Simulation summary

GGA-PBEsol run on MoFe2Al (I4/mmm), +0.75% biaxial strain in the (001) plane finished: magnetization M = 0.0 μB per atom
GGA-PBE run on YMnO3 (R-3c), on the lattice of LaMnO3 finished: magnetization M = 0.8 μB per atom [experiment: YMnO3 (hexagonal, P63cm): saturation moment per atom = 0.04 μB (in a saturating field, average per Mn over oxygen-deficient strained film on Al2O3 with coexisting ferromagnetic and antiferromagnetic regions, SQUID magnetometry)]
GGA-PBE run on MnLuGe2 (Cmmm) finished: magnetization M = 0.3 μB per atom
r²SCAN run on MnPS3 (C2/m) (remark: not the ground state) finished: magnetization M = 1.0 μB per atom
r²SCAN run on BiSnMn (Fmmm), biaxially strained by -1.5% in the (010) plane finished: magnetization M = 1.1 μB per atom
rVV10+U run on Mn2OSe (P-4m2), -1% biaxial strain in the (001) plane finished: magnetization M = 0.0 μB per atom
PBE+U run on VGaCu2Se4 (I-4) finished: magnetization M = 0.2 μB per atom
GGA-PBE run on TiLaO3 (P3m1), with the lattice vectors of LaYO3 finished: magnetization M = 0.2 μB per atom [experiment: unstrained TiLaO3 (phase not stated): saturation moment per atom = 0.0014 μB (polycrystal, 4.2 K, weak ferromagnet, approximate value)]
GGA-PBEsol run on Sr2FeO3Cl (P4/nmm), +1.5% uniaxial strain along [110] finished: magnetization M = 0.6 μB per atom
HSE06@PBE run on IrRuNa4O6 (C2), +1.5% axial strain in the [100] direction finished: magnetization M = 0.2 μB per atom
r²SCAN+rVV10 run on VInP2Cl2 (Pm), biaxially strained by +0.5% in the (100) plane finished: magnetization M = 0.3 μB per atom
GGA-PBE run on Ni3Ru3P4 (Pmm2), [001] axis strained by +1.6%, remaining dimensions unchanged finished: magnetization M = 0.0 μB per atom